First-principles data

Within evGW0@PBEsol, Cd4MgSe4S (P1, triclinic) is found to have a calculated bandgap of 1.87 eV.
ZnAgPd2 (P4/mmm, tetragonal) was studied in AM05, where its calculated bandgap equals 0.00 eV.
Within DFT-r2SCAN, strontium monogermanide (P21/m, monoclinic) is found to have an electronic density of states near the Fermi level (within about 0.4 eV) of 0.361 states/eV per atom.
Within DFT-PBEsol, KNaSeS (P3m1, trigonal) (remark: doubtful: two programs disagree under PBEsol) is found to have a hole effective mass mh* harmonically averaged over directions of 1.160 mₑ and a single-crystal elastic constant C44 of -84.19 GPa.
Sb2SiO5 (Cmc21, orthorhombic) was studied in EV93, where its electron effective mass equals 0.43 mₑ.
Within DFT-PBEsol, BiMgBaBr (R-3m, rhombohedral) (remark: doubtful) is found to have a direction-averaged optical dielectric constant of 7.968 and an isotropically averaged refractive index n(λ → ∞) of 2.823.
Within DFT-PBEsol, Mg4SSe3 (Pm-3m) (+0.8% uniaxial strain along [110]) (remark: without LO-TO splitting) is found to have an ω_max(Γ) of 245 cm-1.
GaAlIn2As2Sb2 (Pm, monoclinic) (constrained to the In2AlGaP2Sb2 lattice) was studied in PET-OMat-S (machine-learned potential), where its minimum optical phonon frequency ω_min at the Γ point (imaginary modes negative) equals 37.64 cm-1.